Simulation summary

tetragonal HfCo4As2 (P4_2/mnm), Ga_As, site fraction 1/8; r²SCAN; substitution energy: 0.5 eV
α-SrSiO3 (C2/c), H_O (site 4 of 5), site fraction 1/18; GGA-PBEsol; substitution energy: 6.8 eV
Sn2Ge5 (P-1), Si substituting for Ge (site 2 of 5), 1 in 20; optB86b-vdW (remark: doubtful: it includes the strain energy of another functional's geometry); substitution energy: 0.1 eV
triclinic Pb3CdSn2Se6 (P1), Ga_Pb (site 1 of 3), site fraction 1/6; HSE (remark: doubtful: it includes the strain energy of another functional's geometry); substitution energy: 0.9 eV